Computed values

Formula  Space group  Theory  Net magnetic moment [μB/atom]
Mg$_{2}$SiTe$_{4}$  Pnma, no. 62  r²SCAN  0.00